Calculations on Co at the Σ13 (31-40)[0001] symmetric tilt grain boundary in hcp Ru (1 solute atom per 0.83 nm²) with PBEsol (remark: the same calculation in r2SCAN missed its lab check) yield a minimum segregation energy over all sites, relative to a substitutional site in bulk Ru (negative if bound) of -0.50 eV.